Calculated properties

At the binary-encounter-Bethe (BEB) theory on Hartree-Fock orbitals with an ωB97M-V threshold level, gaseous CF2Br (name: bromodifluoromethyl radical) (remark: not checked against measurements) shows a maximum of the total ionization cross section σ_ion(E) for electron collisions of 6.89 Å² and an energy of the electron-impact ionisation cross-section maximum of 88 eV. At the binary-encounter-Bethe (BEB) theory on Hartree-Fock orbitals with an ωB97M-V threshold level, gaseous GeH2(OMe)2 (name: dimethoxygermane) (remark: not checked against measurements) shows a maximum of the total ionization cross section σ_ion(E) for electron collisions of 12.4 Å² and an energy of the electron-impact ionisation cross-section maximum of 80 eV. At the binary-encounter-Bethe (BEB) theory on Hartree-Fock orbitals with an ωB97M-V threshold level, gaseous AlH2(OSiMe3) (name: dihydrido(trimethylsiloxo)aluminium) (remark: not checked against measurements) shows a maximum of the total ionization cross section σ_ion(E) for electron collisions of 16.5 Å² and an energy of the electron-impact ionisation cross-section maximum of 72 eV. At the binary-encounter-Bethe (BEB) theory on Hartree-Fock orbitals with an ωB97M-V threshold level, gaseous As(SH)2 (name: bis(sulfanyl)arsenic) (remark: not checked against measurements) shows a maximum of the total ionization cross section σ_ion(E) for electron collisions of 12.0 Å² and an energy of the electron-impact ionisation cross-section maximum of 59 eV. At the binary-encounter-Bethe (BEB) theory on Hartree-Fock orbitals with an ωB97M-V threshold level, gaseous LaO(OH) (name: hydroxooxolanthanum) (remark: not checked against measurements; Hartree-Fock's electronic state may differ from DFT's) shows a maximum of the total ionization cross section σ_ion(E) for electron collisions of 9.48 Å² and an energy of the electron-impact ionisation cross-section maximum of 80 eV. At the binary-encounter-Bethe (BEB) theory on Hartree-Fock orbitals with an ωB97M-V threshold level, gaseous RhCp(CNMe) (name: (cyclopentadienyl)(methyl isocyanide)rhodium) (remark: not checked against measurements; Hartree-Fock's electronic state may differ from DFT's; a ground state's spin is unsure) shows a maximum of the total ionization cross section σ_ion(E) for electron collisions of 23.4 Å² and an energy of the electron-impact ionisation cross-section maximum of 75 eV. According to binary-encounter-Bethe (BEB) theory on Hartree-Fock orbitals with an ωB97M-V threshold, gaseous As(SH)3 (name: tris(sulfanyl)arsine) (remark: not checked against measurements) has a maximum of the total ionization cross section σ_ion(E) for electron collisions of 15.6 Å² and an energy of the electron-impact ionisation cross-section maximum of 60 eV. At the binary-encounter-Bethe (BEB) theory on Hartree-Fock orbitals with an ωB97M-V threshold level, gaseous NiBr2 (name: nickel dibromide) (remark: not checked against measurements; Hartree-Fock's electronic state may differ from DFT's) shows a maximum of the total ionization cross section σ_ion(E) for electron collisions of 10.5 Å² and an energy of the electron-impact ionisation cross-section maximum of 66 eV. At the binary-encounter-Bethe (BEB) theory on Hartree-Fock orbitals with an ωB97M-V threshold level, gaseous GaHBr (name: bromohydridogallium) (remark: not checked against measurements) shows a maximum of the total ionization cross section σ_ion(E) for electron collisions of 7.75 Å² and an energy of the electron-impact ionisation cross-section maximum of 62 eV. According to binary-encounter-Bethe (BEB) theory on Hartree-Fock orbitals with an ωB97M-V threshold, gaseous HfCp(NH2)3 (name: triamido(cyclopentadienyl)hafnium) (remark: not checked against measurements; Hartree-Fock's electronic state may differ from DFT's) has a maximum of the total ionization cross section σ_ion(E) for electron collisions of 22.6 Å² and an energy of the electron-impact ionisation cross-section maximum of 75 eV. According to binary-encounter-Bethe (BEB) theory on Hartree-Fock orbitals with an ωB97M-V threshold, gaseous 1,3-C4H6 (name: 1,3-butadiene) has a maximum of the total ionization cross section σ_ion(E) for electron collisions of 9.45 Å². At the binary-encounter-Bethe (BEB) theory on Hartree-Fock orbitals with an ωB97M-V threshold level, gaseous GeO(OH)2 (name: dihydroxooxogermanium) (remark: not checked against measurements) shows a maximum of the total ionization cross section σ_ion(E) for electron collisions of 7.77 Å² and an energy of the electron-impact ionisation cross-section maximum of 90 eV. According to binary-encounter-Bethe (BEB) theory on Hartree-Fock orbitals with an ωB97M-V threshold, gaseous SiMe2(vinyl) (name: dimethyl(vinyl)silicon) (remark: not checked against measurements) has a maximum of the total ionization cross section σ_ion(E) for electron collisions of 14.3 Å² and an energy of the electron-impact ionisation cross-section maximum of 68 eV. At the binary-encounter-Bethe (BEB) theory on Hartree-Fock orbitals with an ωB97M-V threshold level, gaseous NbCl5(OH2) (name: aquapentachloroniobium) (remark: not checked against measurements; Hartree-Fock's electronic state may differ from DFT's) shows a maximum of the total ionization cross section σ_ion(E) for electron collisions of 20.6 Å² and an energy of the electron-impact ionisation cross-section maximum of 74 eV. According to binary-encounter-Bethe (BEB) theory on Hartree-Fock orbitals with an ωB97M-V threshold, gaseous Zr(OH)3 (name: trihydroxozirconium) (remark: not checked against measurements; Hartree-Fock's electronic state may differ from DFT's) has a maximum of the total ionization cross section σ_ion(E) for electron collisions of 9.88 Å² and an energy of the electron-impact ionisation cross-section maximum of 86 eV. According to binary-encounter-Bethe (BEB) theory on Hartree-Fock orbitals with an ωB97M-V threshold, gaseous NHCl (name: chlorohydridonitrogen) (remark: not checked against measurements) has a maximum of the total ionization cross section σ_ion(E) for electron collisions of 5.08 Å² and an energy of the electron-impact ionisation cross-section maximum of 78 eV. According to binary-encounter-Bethe (BEB) theory on Hartree-Fock orbitals with an ωB97M-V threshold, gaseous InCl(NH2)2 (name: diamidochloroindium) (remark: not checked against measurements) has a maximum of the total ionization cross section σ_ion(E) for electron collisions of 11.9 Å² and an energy of the electron-impact ionisation cross-section maximum of 78 eV. According to binary-encounter-Bethe (BEB) theory on Hartree-Fock orbitals with an ωB97M-V threshold, gaseous Ir(SiH3)(CO)2 (name: dicarbonyl(silyl)iridium) (remark: not checked against measurements; Hartree-Fock's electronic state may differ from DFT's) has a maximum of the total ionization cross section σ_ion(E) for electron collisions of 15.4 Å² and an energy of the electron-impact ionisation cross-section maximum of 77 eV. According to binary-encounter-Bethe (BEB) theory on Hartree-Fock orbitals with an ωB97M-V threshold, gaseous Ti(NMe2) (name: (dimethylamido)titanium) (remark: not checked against measurements; Hartree-Fock's electronic state may differ from DFT's; a ground state's spin is unsure) has a maximum of the total ionization cross section σ_ion(E) for electron collisions of 12.7 Å² and an energy of the electron-impact ionisation cross-section maximum of 67 eV. At the binary-encounter-Bethe (BEB) theory on Hartree-Fock orbitals with an ωB97M-V threshold level, gaseous PbCl3 (name: lead trichloride) (remark: not checked against measurements; too low, as an outer core shell is left out) shows a maximum of the total ionization cross section σ_ion(E) for electron collisions of 12.7 Å² and an energy of the electron-impact ionisation cross-section maximum of 67 eV. At the binary-encounter-Bethe (BEB) theory on Hartree-Fock orbitals with an ωB97M-V threshold level, gaseous MoO2(NMe2)2 (name: bis(dimethylamido)dioxomolybdenum) (remark: not checked against measurements; Hartree-Fock's electronic state may differ from DFT's) shows a maximum of the total ionization cross section σ_ion(E) for electron collisions of 21.0 Å² and an energy of the electron-impact ionisation cross-section maximum of 84 eV. According to binary-encounter-Bethe (BEB) theory on Hartree-Fock orbitals with an ωB97M-V threshold, gaseous W(C6H6)2 (name: bis(benzene)tungsten) (remark: not checked against measurements; Hartree-Fock's electronic state may differ from DFT's) has a maximum of the total ionization cross section σ_ion(E) for electron collisions of 38.1 Å² and an energy of the electron-impact ionisation cross-section maximum of 64 eV. According to binary-encounter-Bethe (BEB) theory on Hartree-Fock orbitals with an ωB97M-V threshold, gaseous BiI3 (name: bismuth triiodide) (remark: not checked against measurements) has a maximum of the total ionization cross section σ_ion(E) for electron collisions of 20.3 Å² and an energy of the electron-impact ionisation cross-section maximum of 52 eV. At the binary-encounter-Bethe (BEB) theory on Hartree-Fock orbitals with an ωB97M-V threshold level, gaseous TeO2(OH)2 (name: dihydroxodioxotellurium) (remark: not checked against measurements) shows a maximum of the total ionization cross section σ_ion(E) for electron collisions of 9.05 Å² and an energy of the electron-impact ionisation cross-section maximum of 96 eV. According to binary-encounter-Bethe (BEB) theory on Hartree-Fock orbitals with an ωB97M-V threshold, gaseous SnOI2 (name: diiodooxotin) (remark: not checked against measurements) has a maximum of the total ionization cross section σ_ion(E) for electron collisions of 14.4 Å² and an energy of the electron-impact ionisation cross-section maximum of 62 eV. At the binary-encounter-Bethe (BEB) theory on Hartree-Fock orbitals with an ωB97M-V threshold level, gaseous Y(OMe)3 (name: trimethoxoyttrium) (remark: not checked against measurements; its ionization threshold is unsure; Hartree-Fock's electronic state may differ from DFT's) shows a maximum of the total ionization cross section σ_ion(E) for electron collisions of 17.7 Å² and an energy of the electron-impact ionisation cross-section maximum of 83 eV. At the binary-encounter-Bethe (BEB) theory on Hartree-Fock orbitals with an ωB97M-V threshold level, gaseous Mo(MeCp)2 (name: bis(methylcyclopentadienyl)molybdenum) (remark: not checked against measurements; Hartree-Fock's electronic state may differ from DFT's) shows a maximum of the total ionization cross section σ_ion(E) for electron collisions of 32.8 Å² and an energy of the electron-impact ionisation cross-section maximum of 72 eV. According to binary-encounter-Bethe (BEB) theory on Hartree-Fock orbitals with an ωB97M-V threshold, gaseous LaCp2 (name: bis(cyclopentadienyl)lanthanum) (remark: not checked against measurements; Hartree-Fock's electronic state may differ from DFT's) has a maximum of the total ionization cross section σ_ion(E) for electron collisions of 27.9 Å² and an energy of the electron-impact ionisation cross-section maximum of 66 eV. According to binary-encounter-Bethe (BEB) theory on Hartree-Fock orbitals with an ωB97M-V threshold, gaseous BO(OH) (name: hydroxooxoboron) (remark: not checked against measurements) has a maximum of the total ionization cross section σ_ion(E) for electron collisions of 4.47 Å² and an energy of the electron-impact ionisation cross-section maximum of 96 eV. According to binary-encounter-Bethe (BEB) theory on Hartree-Fock orbitals with an ωB97M-V threshold, gaseous BCl3(AsH3) (name: (arsine)trichloroboron) (remark: not checked against measurements) has a maximum of the total ionization cross section σ_ion(E) for electron collisions of 15.8 Å² and an energy of the electron-impact ionisation cross-section maximum of 68 eV. At the binary-encounter-Bethe (BEB) theory on Hartree-Fock orbitals with an ωB97M-V threshold level, gaseous P(O)H2 (name: dihydridooxophosphorus) (remark: not checked against measurements) shows a maximum of the total ionization cross section σ_ion(E) for electron collisions of 5.15 Å² and an energy of the electron-impact ionisation cross-section maximum of 78 eV. At the binary-encounter-Bethe (BEB) theory on Hartree-Fock orbitals with an ωB97M-V threshold level, gaseous GeCl3(NHtBu) (name: (tert-butylamino)trichlorogermane) (remark: not checked against measurements) shows a maximum of the total ionization cross section σ_ion(E) for electron collisions of 23.7 Å² and an energy of the electron-impact ionisation cross-section maximum of 74 eV.